Computed values

Q: What does PBE give for CsKTeCl6 (F-43m)?
A: The lowest Γ-point phonon frequency excluding acoustic modes (imaginary reported as negative) is -27.99 1/cm.

Task: estimate the MS2 result for CuMnVF6 (P42nm).
Answer: magnetization M 0.83 μ_B/atom

Task: estimate the rev-vdW-DF2 result for ordered Sn0.5Si0.5S0.5Se1.5 (P3m1).
Answer: electron effective mass m* 0.35 mₑ

Q: What does PET-OMAD-S (machine-learned potential) give for NbAl2 (I4/mmm) (at 3 GPa)?
A: The lowest Γ-point phonon frequency excluding acoustic modes (imaginary reported as negative) is 250.3 1/cm.